## monoclinic gallium(III) oxide, Pd atom occupying a Ga lattice site, 6-coordinate Ga site, mean Ga–O bond length 2.00 Å, spin-only moments 1 μB (charge 0) and 2 μB (charge -1)
DFT (r2SCAN) results
remark: the host also self-traps holes; from an extrapolated curve; such barriers missed their lab check, and real ones can be far lower
classical barrier for hole capture at charge state -1 (configuration-coordinate diagram): 0.50 eV

## HZO (space group Pc), O vacancy complexed with a La atom occupying a Zr lattice site, 1Hf+2Zr-coordinated O site (mean 2.11 Å), net spin polarization 1 μB in the -2 charge state and 0 μB in the -3 charge state
HISS results
remark: one charge is never the lowest (negative U); such barriers missed their lab check, and real ones can be far lower
classical electron capture barrier at charge -2 from the configuration coordinate diagram: 0.02 eV
Marcus barrier for conduction-band electron capture by the -2 charge state: 0.02 eV